First-principles data

* Mg$_{2}$HgP$_{2}$ (P3m1): WC (remark: doubtful: it includes the strain energy of another functional's geometry) E$_{form}$ -0.38 eV atom⁻¹
* Ti$_{2}$Pd$_{3}$ (C2/m): SevenNet-l3i5 (machine-learned potential) E$_{form}$ -0.60 eV atom⁻¹
* SbSeCl (P21/m): LDA E$_{form}$ -0.65 eV atom⁻¹
* WRu$_{2}$Ni (P4/mmm): GGA-PBEsol E$_{form}$ -0.05 eV atom⁻¹
* Ca$_{8}$LiPd$_{3}$ (P422): r2SCAN+D3(BJ)-ATM E$_{form}$ -0.37 eV atom⁻¹
* BaSrNi$_{4}$ (Immm): r2SCAN+rVV10 E$_{form}$ 0.13 eV atom⁻¹
* GaAlBP$_{3}$ (C222$_{1}$): PET-MAD-S 1.6 (machine-learned potential) E$_{form}$ -0.44 eV atom⁻¹
* Sc2Sn (P63/mmc): MS0 E$_{form}$ -0.60 eV atom⁻¹
* BaSr$_{2}$Ga (P4/mmm): GGA-PBEsol E$_{form}$ -0.17 eV atom⁻¹
* InAl$_{2}$GaAsBi$_{3}$ (Pm): r²SCAN E$_{form}$ -0.10 eV atom⁻¹
* BaBi$_{2}$O$_{6}$ (P$\bar{3}$1m): LDA E$_{form}$ -1.70 eV atom⁻¹
* Co$_{2}$Cu$_{2}$Al (I4/mmm): GGA-PBEsol E$_{form}$ -0.07 eV atom⁻¹